Calculated properties

crystal & space group & theory & remark & conduction-band effective mass [m₀] \\
\hline
Ba5RaAs3I3 & Cm & r2SCAN & doubtful & 0.46 \\
AuSTeY & R-3m, rhombohedral & LDA & - & 0.48 \\